DFT results

Compound & Space group & Theory & Real permittivity ε′ at 633 nm & Imaginary permittivity ε″ at 633 nm \\
\hline
Ca$_2$MgSn & P4/mmm, No. 123 & r2SCAN meta-GGA & -1.1 & 18 \\